Computed values

KYTe2 (R-3m) | r2SCAN | bulk modulus: 30 GPa